DFT results

struvite-type RbMgAsO4·6H2O / r2SCAN+rVV10 / cell volume per atom 9.6 Å^3/atom